DFT-LDA run on In2Ga3P5 [C2], neutral P vacancy (site 2 of 3), 30-atom cell, from the pure elements (remark: doubtful: it includes the strain energy of another functional's geometry) finished: formation energy = 3.29 eV
DFT (r2SCAN) run on γ2-Mn5Al8 [R3m], Pd substituting for Al (next to 9 Al and 3 Mn), 1 in 16 (remark: doubtful: the run may have ended in a false, metastable or unconverged electronic or spin state) finished: net spin moment of the cell = 29.38 μB